Calculated properties

Task: estimate the PET-OMat-S (machine-learned potential) result for CaPt6B2 [P6/mmm].
Answer: bulk modulus B 157 GPa

Q: What does PBEsol give for MgCdZnS$_3$ [Cm]?
A: The bulk modulus B is 65 GPa.

Task: estimate the r2SCAN result for IrIn$_2$ [Fm$\bar{3}$m].
Answer: bulk modulus B 120 GPa

Task: estimate the SevenNet-l3i5 (machine-learned potential) result for HfIrCoIn [F-43m].
Answer: bulk modulus B 178 GPa

Task: estimate the PET-OMat-S (machine-learned potential) result for La$_3$Rh$_2$In$_3$ [P$\bar{6}$2m].
Answer: bulk modulus B 61 GPa

Q: What does PET-OMat-S+D3(BJ) (machine-learned potential) give for Cd$_4$Hg$_2$MgZnTe$_8$ [P1]?
A: The bulk modulus B is 40 GPa.

Task: estimate the SevenNet-0 (machine-learned potential) result for NiCu$_3$Al$_3$ [R3m].
Answer: bulk modulus B 109 GPa

Task: estimate the PBEsol result for Na$_2$TiTeO$_6$ [R$\bar{3}$].
Answer: bulk modulus B 151 GPa

Q: What does r2SCAN give for La$_4$PoTe$_3$ [Pm$\bar{3}$m]?
A: The bulk modulus B is 56 GPa.

Q: What does PBEsol give for Ba$_3$Zn$_4$Ge$_2$ [C2/m]?
A: The bulk modulus B is 42 GPa.

Q: What does PBEsol give for K$_4$ZnCdPbSn [Cm]?
A: The bulk modulus B is 15 GPa.

Task: estimate the MACE-MPA-0 (machine-learned potential) result for Na2IrO4 [C2/m].
Answer: bulk modulus B 63 GPa

Task: estimate the PBEsol result for SrFeRhAs$_2$ [I$\bar{4}$m2].
Answer: bulk modulus B 86 GPa

Q: What does optB88-vdW give for Lu$_2$SnCl$_2$ [P$\bar{3}$m1]?
A: The bulk modulus B is 30 GPa.

Task: estimate the PET-OMat-S (machine-learned potential) result for Nb$_2$Co$_3$Ag [Ama2].
Answer: bulk modulus B 173 GPa

Q: What does PBEsol give for TiNiSi [P$\bar{6}$2m]?
A: The bulk modulus B is 188 GPa.